Calculated properties

Calculations on BaAgCuSi (space group R3m) with vdW-DF yield a density of states within about 0.2 eV of the Fermi level of 0.399 states/eV per atom and a mean Fermi velocity of 5.829 10⁵ m/s.
With PET-OMat-S (machine-learned potential), we obtain for CoRu3Pd4Si4 (space group I-42m) a shear modulus (Hill average) of 36.70 GPa, a Young's modulus (Hill average) of 102.9 GPa, a highest zone-centre vibration of the computed cell of 415.2 cm⁻¹, a Poisson's ratio (Hill average) of 0.402, a longitudinal speed of sound in a polycrystal of 5.076 km/s and a transverse speed of sound in a polycrystal of 2.053 km/s.
Calculations on SrPdH4 (space group Immm) (under +4.5% shear between [001] and [100]) with evGW0@PBEsol yield a theoretical smallest direct gap of 3.239 eV.
Calculations on ordered GaP0.2As0.2Sb0.6 (space group R3m) (uniaxial strain ε = +1.5% along [11-20]) with PBE0 yield a volume of 26.1 Å³ per atom.
Calculations on Li2ZnSnSeTe3 (space group Cm) with vdW-DF2 yield a volume of 32.1 Å³ per atom.
With PBEsol, we obtain for 33R-silicon carbide (biaxial ε_∥ = -0.5%, (11-20) plane) an energy relative to the unstrained cell of 0.889 meV/atom and a mean in-plane stress, positive in tension of -2.772 GPa.
Calculations on NbRuFe4 (space group F-43m) with PBEsol yield a lowest optical phonon at the zone centre (negative if imaginary) of 145.2 cm⁻¹.
With mBEEF, we obtain for fluorite-type PtAl2 (space group Fm-3m) a theoretical band gap of 0.00 eV. Measurements on it find a band gap of 0 eV (a metal, no gap).
Calculations on MgZn5Te6 (space group P3m1) (+1.6% biaxial strain in the (10-10) plane, other dimensions held) with GLLB-SC yield a theoretical band gap of 1.81 eV.
Calculations on MgLu3C (space group Pm-3m) with PET-OMAD-S (machine-learned potential) yield a volume of 21.6 Å³ per atom.
Calculations on BeCdHgTe3 (space group Cm) with PET-OMAD-S+D3(BJ) (machine-learned potential) yield a lowest optical phonon at the zone centre (negative if imaginary) of 27.11 cm⁻¹, a mean lattice thermal conductivity at 300 K of 1.730 W/(m K) and a mean lattice thermal conductivity at 300 K with a single isotope of each element of 1.742 W/(m K).
With MACE-MPA-0 (machine-learned potential), we obtain for BaPbSe2 (space group P63/mmc) (remark: without LO-TO splitting) a highest zone-center phonon of 175 cm⁻¹.
Calculations on Re2CoGa (space group F-43m) (using the Mn2CoGa cell parameters) with PBEsol yield a magnetic moment of 0.35 μB per atom.
With PBEsol, we obtain for cubic cesium calcium chloride (remark: without LO-TO splitting) a highest zone-center phonon of 268 cm⁻¹.
Calculations on Na2HOCl (space group P4mm) with evGW0@r²SCAN yield a theoretical smallest direct gap of 7.784 eV.
With PBEsol, we obtain for ordered SnS0.4Te0.6 (space group Cm) ((001) biaxial strain, ε_∥ = +2%, ε_⊥ = 0) a mean distance to the nearest neighbour of 2.896 Å, a shortest distance from S to its first shell of neighbours of 2.757 Å and a longest distance from S to its first shell of neighbours of 3.136 Å.
Calculations on MgRuCuSn (space group F-43m) with PET-OMat-S (machine-learned potential) yield a volume of 16.0 Å³ per atom.
With mBEEF, we obtain for CaSrGaSi (space group Amm2) a density of states within about 0.2 eV of the Fermi level of 0.301 states/eV per atom.
Calculations on ZnMoN2 (space group P63/mmc) with PBEsol yield a volume of 9.6 Å³ per atom.
With PBEsol, we obtain for KLaHf2O6 (space group C2/m) (remark: without LO-TO splitting) a highest zone-center phonon of 766 cm⁻¹.
With PBEsol, we obtain for Ga2STe2 (space group Cm) a mean electronic relative permittivity of 9.433 and a long-wavelength refractive index (mean over directions) of 3.071.
Calculations on ZnCuSnSiAs4 (space group I-4) with HSE06 yield a theoretical band gap of 0.00 eV.
With AM05, we obtain for ordered Sn0.2Si0.8 (space group R-3m) a volume of 22.8 Å³ per atom.
With r2SCAN, we obtain for Pb3Sn3S2Se4 (space group P-3m1) (remark: without LO-TO splitting) a highest zone-center phonon of 228 cm⁻¹.